DFT results

r2SCAN with HSE06 band edges gives the O vacancy in Li4Ca(BO3)2 (space group Pnnm, orthorhombic) (at (0.07, 0.65, 0), Wyckoff 4g, synthesis conditions most conducive to this defect) (remark: further charges may be stable) a formation energy (EF = Eg/2) of 1.52 eV.
r2SCAN+rVV10 with HSE06 band edges gives Zr on Sb's site in rhombohedral Sb2Te3 (space group R-3m) a (+/0) CTL above the VBM of 0.43 eV and a (+/0) CTL below the CBM of 0.00 eV.